Calculated properties

Dissolved Zn in tantalum mononitride (TaN) (space group P-62m) (rich limits from the elemental reference phases or the onset of spontaneous vacancy formation, neglecting secondary compound phases) was studied in optB86b-vdW on r2SCAN geometries (remark: the same calculation in r2SCAN missed its lab check; may not be converged with the cell's size; this route is in doubt), where its activation energy for Ta-vacancy-mediated diffusion at equilibrium under Ta-rich conditions, referenced to the most stable site equals 6.92 eV and its activation energy for Ta-vacancy-mediated diffusion at equilibrium under N-rich conditions, referenced to the most stable site equals 4.24 eV.